PBEsol predicts that Ag9Au (P4/mmm) has a lowest optical phonon at the zone centre (negative if imaginary) of 31.92 cm⁻¹.

optB88-vdW predicts that Rb2CaThO4 (P2/m) has a hole mass (harmonic mean over directions) of 1.439 m_e.

HSE06 predicts that Zr5SiN8 (R-3m) has a formation energy of -1.4 eV/atom.

PBEsol gives PtCoO2 (R-3m) (+2.4% biaxial strain in the (0001) plane) (remark: without LO-TO splitting) a highest zone-center phonon frequency of 708 cm-1. In experiments on unstrained PtCoO2 (delafossite, R-3m), the highest zone-centre phonon is 728 cm⁻¹ (A1g, highest of Raman-active modes only, Raman scattering).

HSE06 predicts that Ir5Pt (Cmmm) (+2% biaxial strain in the (001) plane) (remark: without LO-TO splitting) has a highest zone-center phonon frequency of 201 cm-1.

HSE06 predicts that YHfGa6 (P4/mmm, No. 123) has a volume of 18 Å³/atom.

PET-OMat-S+D3(BJ) (machine-learned potential) predicts that NaGeP (P3m1) has a lowest optical phonon at the zone centre (negative if imaginary) of 107.8 cm⁻¹.

rVV10 gives MnV3Se8 (P-3m1, No. 164) an elastic constant C13 of 23.96 GPa, an elastic constant C33 of 44.06 GPa, an elastic constant C44 of 14.81 GPa, a highest zone-centre vibration of the computed cell of 273.3 cm⁻¹, a largest spin moment on one atom of 3.049 μB and a Poisson's ratio (Hill average) of 0.273.

PBEsol predicts that AlB2-type HfB2 (P6/mmm, No. 191) (+0.75% biaxial strain in the (10-10) plane) has a density of states within about 0.2 eV of the Fermi level of 0.094 states/eV per atom, an energy relative to the unstrained cell of 2.122 meV/atom and a mean in-plane stress, positive in tension of 4.748 GPa.

r2SCAN predicts that Zr4S7Te (R3m, No. 160) has a mean electron effective mass of 0.28 m_e.

HISS gives TiNiAl (P63/mmc, No. 194) a volume of 13 Å³/atom.

PBEsol gives vacancy-ordered double perovskite Cs2ZrBr6 (Fm-3m, No. 225) (remark: without LO-TO splitting) a highest zone-center phonon frequency of 224 cm-1.

PBEsol predicts that SnPbGe3Si3 (Pm, No. 6) (+1.6% biaxial strain in the (001) plane, other dimensions held) has a lowest optical phonon at the zone centre (negative if imaginary) of 39.71 cm⁻¹.

PET-OMAD-S (machine-learned potential) predicts that CSi5 (P2/m, No. 10) has a bulk modulus of 106 GPa.

PET-MAD-S 1.6+D3(BJ) (machine-learned potential) predicts that In4AlAs4Sb (R3m, No. 160) has a shear modulus (Hill average) of 24.14 GPa, a Young's modulus (Hill average) of 63.33 GPa, an elastic constant C11 of 94.37 GPa, an elastic constant C12 of 39.94 GPa, an elastic constant C13 of 33.62 GPa and an elastic constant C33 of 101.0 GPa.

RS-DDH predicts that NaGaO2 (I-42d) (-3% biaxial strain in the (100) plane, other dimensions held) has a calculated band gap of 6.2 eV.

r2SCAN gives Ge2SiN4 (Imma, No. 74) (-1.5% biaxial strain in the (001) plane) an energy relative to the unstrained cell of 6.541 meV/atom and a mean in-plane stress, positive in tension of -7.671 GPa.

PBEsol predicts that LaTiAs (P4/nmm) has a phonon-limited resistivity at 300 K of 39 μΩ cm.

SevenNet-0 (machine-learned potential) gives TaCo2Al (Fm-3m, No. 225) (-0.75% biaxial strain in the (001) plane) a lowest optical phonon at the zone centre (negative if imaginary) of 37.21 cm⁻¹.

r²SCAN+SOC gives TaNi5 (P-62m, No. 189) (-3% uniaxial strain along [0001]) (remark: doubtful: the average over energy may be far from the value at the Fermi level itself, and can even change the other way) a density of states within about 0.2 eV of the Fermi level of 0.718 states/eV per atom.

PBEsol predicts that CuGeAsTe (R3m) has a formation energy of 0.0 eV/atom.

r2SCAN gives Cs2K2ZnP2 (R-3m) a calculated band gap of 1.3 eV.

MS-B86bl predicts that NaRbSeO4 (I-4) has a volume of 24 Å³/atom.

MS-PBEl predicts that Ca2CdZnSe4 (R3m, No. 160) has a calculated band gap of 1.5 eV.

HSEsol predicts that B2 MnRh (+0.8% biaxial strain in the (110) plane) has a calculated band gap of 0.0 eV.

PBEsol+D3(BJ) gives CaS2O6 (R3) (remark: doubtful) a hole mass (harmonic mean over directions) of 1.987 m_e.

r²SCAN+SOC predicts that Ba3As2P4N8O6 (P-1, No. 2) (-1.2% uniaxial strain along [001]) has an energy relative to the unstrained cell of 1.008 meV/atom and a uniaxial stress, positive in tension of -1.951 GPa.

PBEsol gives W3As4 (I4/mmm, No. 139) a lowest optical phonon at the zone centre (negative if imaginary) of 50.11 cm⁻¹.

HSE06 gives Mn3Al2Sn (P-3m1, No. 164) (remark: doubtful: it relaxed to a cell whose proportions differ from the given one's by over 8%; without LO-TO splitting) a highest zone-center phonon frequency of 263 cm-1.

LDA predicts that K2Cd2SPo2 (C2/m) has a highest zone-centre vibration of the computed cell of 316.0 cm⁻¹.

HISS predicts that Mn2FeC6As6 (P-31m, No. 162) has a largest spin moment on one atom of 4.559 μB.

r²SCAN+SOC gives HfNi2Si2 (I4/mmm, No. 139) a density of states within about 0.2 eV of the Fermi level of 0.490 states/eV per atom.